DFT results

formula	symmetry	system	functional	Drude plasma energy at the r2SCAN level, with any correction for the spin-orbit interaction [eV]
Hf3Ni4Si4	Immm	-	the bands' velocities (r2SCAN, with PBEsol's spin-orbit correction)	1.78
CaPtGa	Pnma	-	the bands' velocities (r2SCAN, with PBEsol's spin-orbit correction)	3.64
Ag2IrSc3	P-3m1	spin-orbit: if heavy	the bands' velocities (r2SCAN, with PBEsol's spin-orbit correction)	4.23
C2VW2	R-3m	-	the bands' velocities (r2SCAN, with PBEsol's spin-orbit correction)	4.64